Task: estimate the DFT-r2SCAN result for the recoil ejection of Mo from the surface of single-layer MoS2 in which S has been replaced by F at a density of 2.9 per square nanometre (outward kick perpendicular to the surface on the Mo atom (3 Mo-S plus 3 Mo-F surface bonds, 1.51 Å below the top atom), 1.40 nm² supercell at 0 K).
Answer: mean length of its Mo-S bonds to the surface before the kick 2.38 Å, mean length of its Mo-F bonds to the surface before the kick 2.14 Å, net Bader charge of the kicked molybdenum atom prior to recoil 1.33 e, avg. Bader charge (bonded F neighbors, pre-kick) -0.67 e and avg. Bader charge (bonded S neighbors, pre-kick) -0.59 e